Simulation summary

Formula, Symmetry, Case, Functional, Remark, Result
CdH2O2, "P-3m1, trigonal", "two-dimensional (2D) nanosheet, 2-layer", optB88-vdW, -, m_e* 0.32 m₀
monoclinic HfO2(010), "P2_1/c, monoclinic", 7.7 Å thick film, PET-OMat-S (machine-learned potential), -, E_surf 2.45 J/m²
PtAuSn8, C222, "(010) surface, 5.9 Å film", DFT (r2SCAN), -, E_surf 0.34 J/m²
C38-type MnAlGe(100), -, 5.8 Å thick film, DFT (LDA), doubtful: it includes the strain energy of another functional's geometry, E_surf 1.79 J/m²
Ge3Si3N8, P-6, -, B3LYP, -, calculated widest DOS gap near the Fermi level E_F 5.067 eV; calculated gap between the highest occupied and lowest unoccupied levels 5.067 eV
Chevrel-phase LaMo6S8, -, "neutral La_{i}, pure-element reservoirs, 30-atom supercell", SevenNet-l3i5 (machine-learned potential), -, energy of formation -0.61 eV
alpha-PbF2, Pnma, "(001) surface, 7.6 Å film", DFT (r2SCAN), -, E_surf 0.26 J/m²
MnFeTe2(11-20), "P-3m1, trigonal", 4.1 Å thick film, DFT-PBE, doubtful, density of electronic states g(E) within roughly 0.2 eV on either side of the Fermi level 0.987 states/eV per atom; spin polarization near the Fermi level -6.78 %
Pd2TeSeS2, "P2_1, monoclinic", -, DFT-PBE, doubtful: it includes the strain energy of another functional's geometry, formation enthalpy -0.20 eV per atom
β-Ag2Te, P21/c, "(001) surface, 3.9 Å film", DFT-PBE, -, density of electronic states g(E) within roughly 0.2 eV on either side of the Fermi level 0.098 states/eV per atom
SrNi2Ge2(101), "I4/mmm, tetragonal", 7.7 Å thick film, optB88-vdW, -, density of electronic states g(E) within roughly 0.2 eV on either side of the Fermi level 0.578 states/eV per atom
Mg2YLu3, "C2, monoclinic", -, r²SCAN+rVV10, doubtful: it includes the strain energy of another functional's geometry, excess enthalpy over a mechanical mixture of R32 MgY2 and R32 MgLu2 6.631 meV atom⁻¹